First-principles data

the reaction SiH2I2* → SiH2I* + I* on Si-terminated Mo3Si(110) precovered with 3.7 N(CH3)2 per nm², 1.35 nm² cell
functional: rev-vdW-DF2
remark: the layer rearranges into a higher form than its reference, and a lower one may exist; the search may have missed a lower arrangement of the layer
length of the breaking Si-I bond in the transition state: 3.11 angstrom
ν‡ (magnitude of the imaginary frequency, fixed slab): 32 cm-1
total net Bader charge of the adsorbed species in the TS geometry: -0.72 e
ZPVE correction to the forward barrier height: -0.01 eV

amorphous InGaZnO4 of low density (5.24 g/cm³), H atom (neighbours Ga at 1.64 Å (which has 3 O), Ga at 1.84 Å (3 O); nearest O at 2.65 and 2.74 Å) at an O vacancy holding one H (charge 0; as H on metal; the missing O was bonded to 2 Ga and 1 Zn; nearest metals Ga at 1.8 Å, Ga at 1.8 Å, In at 3.0 Å, Zn at 3.1 Å and Zn at 4.0 Å)
functional: HSE06 on r2SCAN geometries
remark: a learned potential made the glass; this form is never the stable one in HSE06
integrated s spin density within the atom's PAW sphere: 0.006 electrons

F⁻/NH₄⁺ etching of the Ge-H bond of the GeH₂(SiH₃)-H cluster (model for SiGe) in water, with 3 extra waters treated explicitly, 1 mol L⁻¹ preassembled etchant, direct pathway involving no adduct
functional: DLPNO-CCSD(T)/CBS//B3LYP-D4 plus ωB97M-V/SMD solvation
remark: this method missed its lab check; the change with temperature is unreliable; ωB97M-V's barriers for Ge and SiGe are far above those from measured etch rates
log10(k_Eyring/s⁻¹) per bond at 80 °C with 1 mol/L pre-associated etchant: -11.5

clean (100) surface of NiO, reaction NiCl2(PMe3)2* + 2 H* (on O) → Ni vacancy holding 2 H + NiCl2(PMe3)2(g) at a top Ni atom (originally bonded to 5 O), lateral cell area of 1.38 nm²
functional: r2SCAN+rVV10
remark: not checked against measurements; another spin state is close in energy
etch product desorption energy: 2.34 eV

O2 adsorbed on bare zinc-blende ZnS(110), coverage 0.82 per nm², intact
functional: HSE06-D3//r2SCAN+rVV10
remark: the same calculation in r2SCAN+rVV10 missed its lab check
adsorption energy (negative if bound): -0.14 eV

the gas-phase protolysis Al(CH3)2Cl + CH3CH(CH3)OH → Al(CH3CH(CH3)O)(CH3)Cl + CH4
functional: PW6B95-D3(BJ)//ωB97X-D3(BJ)
ΔH_r(T = 298 K): -143.3 kJ mol⁻¹

CH₃C(O)CHCCCH adsorbed on the Rh(100) surface
functional: optB88-vdW//rev-vdW-DF2
remark: the same calculation in rev-vdW-DF2 missed its lab check
formation energy relative to CH₄(g), H₂O(g) and H₂(g): 5.54 eV

low-cristobalite SiO₂(101) (single-silanol coverage: 4.9 nm⁻²), band of the umbrella of CH3 bonded to Si (3 modes per cell) at the reacting site after the step O-H* + SiMe3(NMe2) → O-SiMe3* + HNMe2, lateral cell size 1.6 nm²
functional: GGA-PBEsol
remark: not checked against measurements; the product may have lower forms
integrated IR absorption intensity per cell, polarised along the surface normal: 20 km/mol

rhombohedral Bi₂Se₃ in R-3m, N incorporated on the Se sublattice (NSe), at the 6c position, 3 × Bi at ⟨d⟩ = 2.85 Å
functional: HSE
remark: a charge may not be stable; a further charge may be stable; this method missed its lab check
most positive stable charge: 5 e
lowest value of q among the stable charge states: -1 e

second transition state in the aqueous cleavage of the Si-Si bond of SiH(OH)-Si on an edge of a ten-atom cage cut from silicon and capped with H, as on a (100) face (a cluster model of silicon) by HF with H3O⁺, 3 further explicit waters, etchant at 1 mol/L, its parts already together, associative path; at this point: Si-Si breaks and 2 H transfers
functional: ωB97M-V/SMD//B3LYP-D4
Si–Si(leaving group) Wiberg bond index: 0.12
IAO partial charge of the central Si: 1.25 e
IAO atomic charge on the departing Si atom: -0.41 e

cubic Y₂O₃, Zn incorporated on the Y sublattice (ZnY), Y site, CN = 6 (O), d_avg = 2.28 Å, M = 1 μB (q = 0), 0 μB (q = -1)
functional: HISS
remark: the same atoms are lower as another defect; the host also self-traps holes; such values missed their lab check
vertical photoluminescence energy for hole capture at charge -1: 0.37 eV
E_opt (vertical), hole photoionization to the valence band from charge 0: 3.03 eV

HfC in Fm-3m, Ge migration by the interstitial mechanism
functional: RPBE on r2SCAN geometries
remark: not checked against measurements
E_m (3D): 2.93 eV
transition-state solution energy of Ge, highest saddle, vs. elemental bulk Ge: 9.49 eV
true interstitial energy above the ground-state configuration on a host lattice site: 1.14 eV
direct interstitial hopping barrier (no intermediate substitutional configuration): 1.80 eV

amorphous oxide of In and Ga in the atomic ratio 1:5, In atom (bonded to 6 O; 2.77 Å from the defect) at an O vacancy (charge 0; the missing O was bonded to 2 In and 2 Ga; nearest metals Ga at 1.0 Å, Ga at 2.2 Å, In at 2.2 Å, In at 2.8 Å and Ga at 3.2 Å)
functional: r²SCAN
remark: not checked against measurements; a learned potential made the glass; with the core hole its sign may differ
In 1s BE shift (initial state only) vs. mean In BE of the defect-free film: 0.39 eV
initial-state chemical shift of the In 1s XPS binding energy from the same atom's defect-free value: 0.13 eV

Hf at the (10-12)[1-210] symmetric tilt grain boundary in hcp Ru, one solute atom per 0.69 nm²
functional: RPBE
remark: only its sign in r2SCAN was checked against measurements
free-surface minus interface segregation energy per solute atom (Rice-Wang, negative = embrittling), with the solute at its as-cleaved surface site: -0.07 eV

diamond cubic Si, substitutional Au adjacent to an interstitial Na atom (Au_Si–Naᵢ), charge +1, spin 1/2, about Cs symmetry, nucleus: Si with 4 Si at 2.33 to 2.36 Å, 2.33 Å from the atom with the most spin, mean of 2 alike
functional: PBEsol on HSE06 geometries
remark: the ground state is unsure; the isotropic part lacks core polarization
A_iso(²⁹Si): -6.51 MHz
anisotropic ²⁹Si hyperfine constant b (A∥ = a + 2b): -3.65 MHz

the gas-phase protolysis Nb((CH3)3CN)(N(CH3)2)3 + (CH3)2NNH2 → Nb(CH3N(CH3)NH)((CH3)3CN)(N(CH3)2)2 + HN(CH3)2
functional: r2SCAN-D4//ωB97X-D3(BJ)
remark: the same calculation in ωB97M-V missed its lab check on transition metals' reaction enthalpies
ΔH_r(T = 298 K): -32.1 kJ mol⁻¹

amorphous HfO₂ film on amorphous InGa₃Zn₂O₈, O vacancy with added N (charge +5; 0.3 Å into the amorphous InGa3Zn2O8 from the interface; nearest its centre are N at 0.0 Å, O at 1.2 Å and O at 1.3 Å) in a stack
functional: PBEsol on HSE06 geometries
remark: atoms' shifts narrowly missed their lab check; one small model of the interface; includes a wider rearrangement of the stack; atoms move off their sites
defect-induced initial-state O 1s core-level shift for one atom 1.2 Å from the defect center: 4.01 eV
defect-induced initial-state O 1s core-level shift for one atom 1.3 Å from the defect center: 3.42 eV
defect-induced initial-state Hf 4f core-level shift for one atom 2.4 Å from the defect center: 0.76 eV
defect-induced initial-state O 1s core-level shift for one atom 2.6 Å from the defect center: 0.94 eV
defect-induced initial-state O 1s core-level shift for one atom 2.7 Å from the defect center: 0.71 eV
defect-induced initial-state In 3d core-level shift for one atom 2.7 Å from the defect center: 0.78 eV

short-circuited Pt/o-Hf₀.₅Zr₀.₅O₂/Pt heterostructure (polar Pca2_1 phase, all layers (111)-oriented), 6 cation planes thick, ordered alloy, fcc Pt strained to fit the film, abrupt single-domain model, polarization counted from cubic fluorite, with Y in place of all the outermost cations and 1/2 O removed for each outermost cation at its top interface, at the bottom electrode
functional: PBEsol with a finer k-mesh on r2SCAN+rVV10 geometries
remark: the same calculation in r2SCAN+rVV10 missed its lab check; an electrode reconstructed; includes any change in the interface's bonding
Δφ_Bn on switching P from pointing toward the electrode to pointing away from it: -0.05 eV

(001)-oriented monoclinic HfO₂ on amorphous SiO₂, O atom (bonded to 4 Hf at 2.17 to 2.22 Å; 3.2 Å from the defect's centre; 2.6 Å into the monoclinic HfO2 from the interface) at an O vacancy (charge +1; spin moment 1 μB; 0.8 Å into the monoclinic HfO2 from the interface) in a stack
functional: HSE
remark: one small model of the interface
ground-state O partial charge from intrinsic atomic orbitals: -0.80 e

dissociation of adsorbed Mo(C₆H₆)(CO)₃ to adsorbed Mo(CO)₃ and C₆H₆ on the Mo(110) surface with NH preadsorbed at a coverage of 9.1 nm⁻², simulation cell of 1.75 nm² in the surface plane
functional: rev-vdW-DF2
remark: this method missed its lab check on clean surfaces' barriers; counts from the reactant's rearranged layer; the top may be too high, as its layer is in a higher form than the reactant's; only an estimate, as no saddle converged
apparent activation energy relative to the gas-phase reactant: -1.66 eV

interstitial Mo in amorphous GeSe, lowest-energy site per supercell, averaged over supercells
functional: r2SCAN+rVV10 on r2SCAN geometries
remark: not checked against measurements; a learned potential made the glass; inside a band
(3+/2+) thermodynamic transition level above the valence band edge: -0.02 eV

α-SnO in P4/nmm, Y on Sn's site next to a vacancy of Sn, charge -1
functional: r²SCAN
remark: such values missed their lab check, which had only other elements
initial-state Sn 3d core-level binding energy shift relative to the pristine crystal for an atom 2.2 Å from the defect center: -0.54 eV
initial-state Sn 3d core-level binding energy shift relative to the pristine crystal for an atom 2.6 Å from the defect center: -0.28 eV
initial-state Sn 3d core-level binding energy shift relative to the pristine crystal for an atom 3.8 Å from the defect center: -0.15 eV
initial-state Sn 3d core-level binding energy shift relative to the pristine crystal for an atom 3.9 Å from the defect center: -0.16 eV
initial-state Sn 3d core-level binding energy shift relative to the pristine crystal for an atom 4.5 Å from the defect center: -0.42 eV

bond-breaking step that turns adsorbed CH₃CC into adsorbed CH₂CC plus hydrogen adatom on Al/Ru-terminated RuAl(110)
functional: r2SCAN+rVV10//rev-vdW-DF2
remark: the same calculation in rev-vdW-DF2 missed its lab check; the slab's lower magnetic state isn't used
activation barrier relative to the adsorbed reactant: 0.70 eV

first transition state in the aqueous cleavage of the Si-O bond of Si(OH)3-OAs(OH)2 (a cluster model of arsenic-doped oxide) by H2PO4⁻, 3 further explicit waters, etchant at 1 mol/L, associative path; at this point: Si-O forms
functional: ωB97M-V/SMD//B3LYP-D4
Wiberg bond order between the central Si and the leaving O: 0.66
IAO partial charge of the central Si: 1.86 e
IAO atomic charge on the departing O atom: -0.94 e
Wiberg index for the partially formed Si-O bond: 0.31